{"compound": "AgCo2Ni", "space_group": "P2_1/m", "method": "PBEsol", "formation energy from the elements [eV/atom]": 0.3}
{"compound": "ScPd6Si2", "space_group": "P-62m", "method": "r2SCAN", "formation energy from the elements [eV/atom]": -0.6}
{"compound": "Ruddlesden-Popper Ba4S10Zr3", "space_group": "I4/mmm", "method": "PBEsol", "formation energy from the elements [eV/atom]": -1.9}
{"compound": "CoMnNbSi2", "space_group": "I-4m2", "method": "HSE06", "remark": "not the ground state; doubtful: it includes the strain energy of another functional's geometry", "formation energy from the elements [eV/atom]": -0.3}
{"compound": "Fr4P2Zn", "space_group": "R-3m", "method": "r2SCAN", "formation energy from the elements [eV/atom]": -0.5}
{"compound": "Ag4Au5Mn", "space_group": "P2/m", "method": "BEEF-vdW", "remark": "not the ground state; doubtful: it includes the strain energy of another functional's geometry", "formation energy from the elements [eV/atom]": 0.0}
{"compound": "NbWS4", "space_group": "R3m", "method": "optB88-vdW", "remark": "doubtful: it includes the strain energy of another functional's geometry", "formation energy from the elements [eV/atom]": -1.2}
{"compound": "Al3Cu2HfNiSc2", "space_group": "Imm2", "method": "PBEsol", "formation energy from the elements [eV/atom]": -0.5}